DFT results

According to PBE, neutral Li at an interstitial site (Liᵢ) in hercynite (Al₂FeO₄) (28-atom cell) (remark: doubtful) has a near-Fermi-level density of states (DOS, window half-width ≈ 0.4 eV) of 0.374 states/eV per atom.
At the WC level, the (001) surface plane of cubic VC (4.1 Å film) shows a computed bandgap of 0.00 eV. In the lab, bulk VC (NaCl type, Fm-3m) shows a band gap of 0 eV (a metal, no gap).
At the HSE06@PBE level, the (112̄0) surface plane of rhombohedral NbLiO₃ (R3c) (7.6 Å film) shows a VBM depth below vacuum of 8.27 eV.
According to PBEsol, the (110) surface plane of WVTaSi₆ (I4mm) (4.5 Å film) has a computed bandgap of 0.00 eV.
According to LDA, the (010) surface of ScCu2AlO4 (C2/m) (7.6 Å film) has a computed bandgap of 1.98 eV.
According to PET-MAD-S 1.6 (machine-learned potential), the (110) surface of bct Sn (I4/mmm) (5.0 Å film) has a specific surface energy of 0.23 J/m2. Experimentally, Sn (I41/amd) has a mean surface energy of 0.685 J/m² (at the melting point).
According to PET-MAD-S 1.6 (machine-learned potential), the (001) surface plane of ReSTe (F4̄3m) (15.1 Å film) has a specific surface energy of 0.59 J/m2.
According to PET-OMat-S (machine-learned potential), a neutral vacancy on the Na sublattice (VNa) in MnNa₆Cl₈ (Fm3̄m) (30-atom cell, from the pure elements) has a formation energy E_f of 3.28 eV.
According to PBE, ZrSi₄GeN₈ (I4̄) has a highest zone-center phonon frequency of the computed cell of 914.9 1/cm.
According to LDA, a neutral vacancy on the Ga sublattice (VGa) (site 1 of 2) in Ga₄InP₅ (Imm2) (30-atom cell) (remark: doubtful: the moment doesn't fit the electron count, so bands are partly filled on this k-mesh) has a cell spin magnetic moment of 0.742 Bohr magnetons and a highest spin magnetic moment among all atomic sites of 0.215 Bohr magnetons.
According to PBE, GaAlLu₆O₁₂ (R3̄) has a hole effective mass (harmonic mean over directions) of 1.996 m_0.
At the LDA level, Sn₂CuAuNi₄ (R3̄m) (remark: doubtful: it includes the strain energy of another functional's geometry) shows an enthalpy of formation of -0.14 eV per atom.
According to LDA, the (100) surface of Al2PAs (P-4m2) (13.9 Å film) has a VBM depth below vacuum of 5.53 eV.
At the optB88-vdW level, SnSb₂Te₄ (R3̄m) shows a computed bandgap of 0.20 eV.
According to PBE, the (110) surface plane of PbAu₂P₂ (Cmcm) (6.4 Å film) has a computed bandgap of 0.00 eV.
At the r²SCAN level, substitutional N on the O site (NO) (site 3 of 3) in HfSrO₃ (Cmcm) (8.33% N) shows a cell spin magnetic moment of 0.999 Bohr magnetons.